Crystal  Symmetry  Theory  Result
KNaSO4  P3m1  r²SCAN  density 2.72 g/cm^3; formation energy ΔEcp relative to the most competing phases 14 meV atom⁻¹; atomization energy per atom 4.32 eV atom⁻¹
RbIr2Si2  I4/mmm  r²SCAN  density 8.02 g/cm^3; formation energy ΔEcp relative to the most competing phases 77 meV atom⁻¹; atomization energy per atom 5.37 eV atom⁻¹; total DOS at the Fermi energy 0.36 per eV per atom